First-principles data

When the aqueous etch step in which H2O, aided by H<sub>3</sub>PO<sub>4</sub>, breaks the Si-N bond of Si(NH<sub>2</sub>)-NH at one corner of the silicon nitride model cage Si<sub>4</sub>(NH)<sub>6</sub> with H on the other corners (3 further explicit waters, etchant at 1 mol/L, associative path) is calculated with PBE0-D3(BJ)/SMD//B3LYP-D4 (remark: this method missed its lab check; ωB97M-V's Si-N barriers are far below those from measured etch rates), the ΔG‡(25 °C, largest rise from reactants or any earlier minimum) is 20.2 kJ mol⁻¹ and the lg(k/s⁻¹) per bond from Eyring theory at 25 °C and c(etchant) = 1 mol/L is 9.3.
When the reaction Al(CH3)2Cl* + ScBr3* → Al(CH3)2BrCl* + ScBr2* on Al/Sc-terminated Al3Sc(111) is calculated with optB88-vdW//rev-vdW-DF2 (remark: the same calculation in rev-vdW-DF2 missed its lab check; a lower path, on which other bonds change too, may exist; only an estimate, as no saddle converged), the activation energy relative to the separately adsorbed reactants is 1.37 eV.